Computed values

r2SCAN meta-GGA gives tetragonal Y-Co-Ga compound Y4Co3Ga16 [P4/mmm] an intermediate-to-maximum principal plasma frequency ratio of 1, a solar absorptance of a flat surface of 41 %, a visible light transmittance of a film 10 nm thick of 14 %, a plasmonic quality factor −ε_1/ε_2 at 633 nm of 0.00, a reflectance at 633 nm of 58 % and a variation of reflectance R with polarisation at 633 nm of 5 points.
r2SCAN with independent particles and HSE06's gap, where absorption reaches 1 per μm predicts that tetragonal titanium tin oxide TiSn2O4 [P4_2/mbc] (gap: HSE06, wavelength: 589, thickness: 500) (remark: by direct transitions alone, 0.05 eV above the indirect gap) has a photon energy at α = 1 × 10⁴ cm⁻¹ of 2.01 eV.